Computed values

Compound & Case & Functional & Remark & Shortest bond from adsorbate C to surface Ru [Å] & Shortest bond from adsorbate N to surface Ru [Å] & Shortest bond from adsorbate C to surface O [Å] & Largest change in C-C bond length on adsorption [Å] & Largest change in C-N bond length on adsorption [Å] \\
\hline
1,3-dimethylimidazol-2-ylidene adsorbed on Ru(0001), with a quarter layer of O in hcp hollows (2×2) & coverage 0.99 per nm², intact & r2SCAN+rVV10 & a bond of the surface opens & 2.16 & 2.15 & 1.25 & 0.089 & 0.081 \\